Task: estimate the WC result for ferrous orthotitanate (space group Fd$\bar{3}$m) (remark: doubtful: it includes the strain energy of another functional's geometry).
Answer: formation energy -1.84 eV atom⁻¹
Experimentally, it has a formation enthalpy of -1501.2 kJ/mol (spinel, 298 K).

Q: What does RPA@r²SCAN give for boron monoselenide (space group P6$_3$/mmc)?
A: The formation energy is 1.00 eV atom⁻¹.

Task: estimate the HSE06 hybrid DFT result for Fe$_2$CoNi$_2$Ir$_7$ (space group Cmm2) (remark: doubtful).
Answer: formation energy -0.08 eV atom⁻¹

Task: estimate the SCAN result for ordered PbSe$_{0.5}$Te$_{0.5}$ (space group Pmn2$_1$) (remark: doubtful: it includes the strain energy of another functional's geometry).
Answer: formation energy -0.49 eV atom⁻¹

Q: What does r2SCAN meta-GGA give for In2RuAlO6 (space group R-3)?
A: The formation energy is -1.90 eV atom⁻¹.

Task: estimate the PET-OMat-S (machine-learned potential) result for PbMg$_5$Se$_4$Te$_2$ (space group P3m1).
Answer: formation energy -0.97 eV atom⁻¹

Task: estimate the DFT-LDA result for CClN (space group R3m).
Answer: formation energy 0.28 eV atom⁻¹

Q: What does r2SCAN meta-GGA give for cesium hexaiodostannate(IV) double perovskite?
A: The formation energy is -1.24 eV atom⁻¹.

Q: What does r2SCAN meta-GGA give for Y3Cu3AlIn2 (space group Amm2) (Amm2 order with 33% unlike pairs)?
A: The formation energy is -0.51 eV atom⁻¹.

Q: What does SevenNet-0 (machine-learned potential) give for Ti$_3$MoCu$_3$ (space group R3m) (remark: doubtful: it relaxed to a cell whose proportions differ from the given one's by over 8%)?
A: The formation energy is -0.04 eV atom⁻¹.

Q: What does PET-OMat-S (machine-learned potential) give for NbPt$_6$Zn (space group Amm2)?
A: The formation energy is -0.55 eV atom⁻¹.

Task: estimate the r²SCAN+rVV10 result for MoSn2S6 (space group P-31m).
Answer: formation energy -0.57 eV atom⁻¹

Q: What does RPA@r²SCAN give for BaSnCl$_4$ (space group P4/mmm)?
A: The formation energy is -1.98 eV atom⁻¹.

Q: What does MACE-MPA-0 (machine-learned potential) give for Zn2SeO (space group P-4m2)?
A: The formation energy is -1.03 eV atom⁻¹.

Task: estimate the BLYP result for SnCu$_2$Zn$_3$O$_6$ (space group P31m) (remark: doubtful: it includes the strain energy of another functional's geometry).
Answer: formation energy -1.15 eV atom⁻¹

Q: What does r2SCAN meta-GGA give for ordered Ba$_2$Sn$_{0.5}$Ge$_{0.5}$Bi$_2$ (space group Cm)?
A: The formation energy is -0.82 eV atom⁻¹.